Computed values

Si-site Cr in β-Si3N4 in P63/m (charge-neutral, N↑ − N↓ = 2) was studied in HSE, where its distance from Cr to N (the nearest N) equals 1.79 Å, its stretching force constant between Cr and N (the nearest N) equals 18.5 eV/Å², its distance from Cr to N (the 2nd to 4th nearest N) equals 1.83 Å and its stretching force constant between Cr and N (the 2nd to 4th nearest N) equals 14.9 eV/Å².